WMo2S5Te (Cm) by DFT (LDA) → conduction-band effective mass 0.55 mₑ
hexagonal Ni₂Sc₂Te (P6̄m2, #187) by PET-OMat-S (machine-learned potential) → average volume per atom 19.5 Å³/atom
tetragonal Ti₂N₂S (I4/mmm, #139) by r²SCAN+SOC → hole effective mass mh* harmonically averaged over directions 0.437 mₑ
monoclinic NaTe (C2/m, #12) by vdW-DF-cx → calculated energy gap 0.17 eV
orthorhombic PdKCsCl₄ (Pmmm, #47) by DFT-r2SCAN → average volume per atom 33.4 Å³/atom
N3Cl (Cmc21) by rVV10 → lowest zone-center optical phonon frequency (negative if imaginary) 67.17 cm^-1
tetragonal Al₂Pt₂La (P4/mmm, #123) by DFT-HSE06 → E_form -1.19 eV atom⁻¹
tetragonal SnMgAg (I4mm, #107) by DFT-HSE06 (remark: doubtful: it relaxed to a cell whose proportions differ from the given one's by over 8%) → near-Fermi-level density of states (DOS, window half-width ≈ 0.2 eV) 0.355 states/eV per atom, average vF 9.861 10⁵ m/s, elastic tensor component C11 68.50 GPa, elastic tensor component C12 58.22 GPa, elastic tensor component C13 39.39 GPa, elastic tensor component C33 75.24 GPa
triclinic B₂Al₂NAs₂P (P1, #1) by PET-OMat-S (machine-learned potential) → average volume per atom 14.5 Å³/atom
monoclinic Zn₂HgMgTe₂Se₂ (C2, #5) by DFT-PBEsol → E_form -0.54 eV atom⁻¹
cubic PbPd₂Mn (Fm3̄m, #225) by AM05 → average volume per atom 16.5 Å³/atom
BNbO4 (I-4) by HSEsol → calculated smallest direct gap 6.508 eV, VRH shear modulus G 38.46 GPa, Young's modulus (Voigt–Reuss–Hill average) 106.0 GPa, elastic tensor component C11 203.0 GPa, elastic tensor component C12 103.7 GPa, elastic tensor component C13 127.2 GPa
rhombohedral Al₂MgSiO₆ (R3̄, #148) by RPA@r²SCAN → E_form -3.11 eV atom⁻¹
Ti3NbNi2 (Fmm2) by PET-OMat-S (machine-learned potential) → bulk modulus B0 142 GPa
rhombohedral cesium hexafluoroaurate (R3̄m, #166) by DFT-r2SCAN → total (electronic + ionic) dielectric constant 4.3
hexagonal CuAl (P6/mmm, #191), uniaxial strain ∥ [11̄00]: +2.4%, transverse dimensions constant by DFT-r2SCAN → average nearest-neighbor distance 2.508 Å, d_min(Al–first shell) 2.497 Å, first-shell Al bond distance (max.) 2.542 Å